Calculated properties

dissociation of adsorbed RuCl4 into adsorbed RuCl3 and Cl on Ru(0001) | RPBE//rev-vdW-DF2 (remark: this method puts whole depositions too far uphill) | reaction energy for separately adsorbed reactants and products -0.12 eV
amorphous SiO2 with 4.1 OH/nm², reaction O-H* + HfCp(OMe)3 → O-Hf(C5H5)(OMe)2* + MeOH (HfCp(OMe)3 = (cyclopentadienyl)trimethoxohafnium), 1.45 nm² supercell | rev-vdW-DF2//r²SCAN+rVV10 (remark: not checked against measurements; one patch of a glass that a learned potential made; the slab has a lower form) | reaction energy from the separated reactants to the adsorbed products -1.58 eV | energy of the separated products relative to the separated reactants -1.07 eV | desorption energy of the gaseous by-product 0.51 eV
dissociation of adsorbed CH2C(O)CHC(CH2)O into adsorbed CH2C(O)CHC(CH)O and H on Rh(211) | rev-vdW-DF2 (remark: not checked against measurements) | reaction energy for separately adsorbed reactants and products -0.08 eV
non-crystalline SiC hydrogenated to 42 at.% H (cell formula Si40C44H60), reaction Si-H + NH3 → Si-NH2 + H2 of one molecule with one Si-H bond, one representative 1.49 Å bond, attacked Si coordinated by 2 H and 2 C, leaving H by 1 Si | PBE0-D3(BJ) on r²SCAN+rVV10 geometries (remark: the same calculation in r2SCAN+rVV10 missed its lab check on reaction energies; the glass is a bond-switching model) | overall reaction energy from the separated molecule and glass to the reacted glass and gaseous by-product (negative if exothermic) 0.00 eV
scission of surface-bound W(CH3)6 into surface-bound W(CH3)5 and CH3 on W(110) | RPBE//rev-vdW-DF2 (remark: this method puts whole depositions too far uphill) | reaction energy for separately adsorbed reactants and products -3.08 eV
the reaction CoH(PF3)* → CoH* + PF3* on Co(0001) | optB88-vdW//rev-vdW-DF2 (remark: this method puts whole depositions too far uphill; a ligand is bound by another atom than usual) | reaction energy for separately adsorbed reactants and products 0.06 eV
the reaction MoCp(CO)2(NO)* → Mo(CO)2(NO)* + (Cp)* on Mo(110) | r²SCAN+rVV10//rev-vdW-DF2 (remark: this method puts whole depositions too far uphill) | reaction energy for separately adsorbed reactants and products 0.13 eV
the reaction CH3C(CH2)(CH3)N* → CH3C(CH2)CH3* + N* on Mo/N-terminated β-Mo2N(001) | RPBE//rev-vdW-DF2 (remark: not checked against measurements) | reaction energy for separately adsorbed reactants and products -0.25 eV
amorphous Si3N4 with 4.3 NH2 and 4.3 NH per nm², reaction BuCCH → C6H10* (in which the surface's Si-N bond parts; BuCCH = 1-hexyne), 1.16 nm² cell | HSE06-D3(BJ)//r²SCAN+rVV10 (remark: not checked against measurements; its edge-sharing tetrahedra may be unusually reactive; one patch of a glass that a learned potential made; the slab has a lower form) | reaction energy from the separated reactants to the adsorbed products -1.86 eV
*CHNH2 → *CHNH + *H on C54-TiSi2(111) (Si-terminated) | r²SCAN+rVV10//rev-vdW-DF2 (remark: not checked against measurements) | reaction energy for separately adsorbed reactants and products -0.47 eV
reaction SiN(C(CH3)(NCH(CH3)2))(CH(CH3)2)* → iPr-amd* + Si* on Si-terminated CoSi2(111), iPr-amd: N,N'-diisopropylacetamidinate | RPBE//rev-vdW-DF2 (remark: not checked against measurements) | reaction energy for separately adsorbed reactants and products 1.13 eV
amorphous HfO2 with 6.7 OH per nm², reaction O-H* + HfCl4 → O-HfCl3* + HCl at a full inhibitor layer of (dimethylamino)trimethylsilane (bound by SiMe3(NMe2) + H* → SiC3H9* + C2H7N; 2.5 per nm²), less one molecule per cell,, 1.19 nm² cell | HSE06-D3(BJ)//r²SCAN+rVV10 (remark: not checked against measurements; one patch of a glass that a learned potential made; other bonds change too) | energy of the separated products relative to the separated reactants -1.01 eV
the reaction SiFI2* → SiFI* + I* on Ni/Si-terminated NiSi(111) | rev-vdW-DF2 (remark: not checked against measurements; the surface itself rearranges; an adsorbate has partly split) | reaction energy for separately adsorbed reactants and products -0.69 eV
(001)-(2×1) surface of Si, clean away from the reaction site, reaction CH3* + H* → CH4(g) (recombinative desorption) at neighbouring atoms of two dimers in one row (Si-CH3 and Si-H), 2.36 nm² surface cell | rev-vdW-DF2//r²SCAN+rVV10 (remark: not checked against measurements) | reaction energy to the separated products 1.35 eV | energy change of reaction up to the adsorbed products 1.18 eV | desorption energy of the gaseous product 0.16 eV
Ta(NH3)F2* → Ta(NH3)F* + F* on the N-terminated ε-TaN(10-11) surface | RPBE//rev-vdW-DF2 (remark: this method puts whole depositions too far uphill) | reaction energy for separately adsorbed reactants and products -0.34 eV
the reaction CH2CHCHCH2* → CH2CHCCH2* + H* on Ir(111) | RPBE//rev-vdW-DF2 (remark: not checked against measurements) | reaction energy for separately adsorbed reactants and products -0.27 eV